Simulation summary

| Compound | Space group | System | Functional | Ionization potential (IP) [eV] |
|---|---|---|---|---|
| Tl3Cd2I7(010) surface | Pbam | thickness t = 22.1 Å | LDA | 5.72 |